Simulation summary

Crystal & Space group & Case & Method & Remark & Result \\
\hline
AlOF (aluminum fluoride oxide) & Pmmn & - & r2SCAN+D4 & - & computed band gap 6.42 eV \\
alpha-Bi$_{2}$Pd(010) slab & - & 6.4 Å thin film & DFT (PBE) & - & work function 4.22 eV \\
Si2P2S & Cmc21 & - & SevenNet-0 (machine-learned potential) & - & volume 20.1 Å³ per atom \\
CsO$_{2}$ (caesium superoxide) & I4/mmm & neutral O monovacancy, 24-atom supercell at -2% equibiaxial strain parallel to (001), Cs-rich growth conditions & DFT (LDA) & doubtful: it includes the strain energy of another functional's geometry & formation energy 0.65 eV \\
rocksalt caesium bromide & Fm-3m & neutral Cs monovacancy, supercell size: 32 atoms, chemical potential limit: Br-rich & DFT (PBEsol) & - & formation energy 1.08 eV \\
NbWCN & P3m1 & Hf atom occupying a W lattice site, sublattice concentration 1/9 & PET-OMAD-S (machine-learned potential) & - & substitution energy -2.61 eV \\
CoRhAg$_{2}$Cu$_{4}$ & P4/nmm & - & DFT (r2SCAN) & - & magnetic moment 0.23 μB per atom \\
ordered Si$_{2.5}$Ge$_{0.5}$N$_{4}$ & Pm & C atom occupying a N lattice site (site 3 of 8), sublattice concentration 1/16 & DFT (PBE) & - & net spin moment of the cell 1 μB; largest spin moment on one atom 0.391 μB \\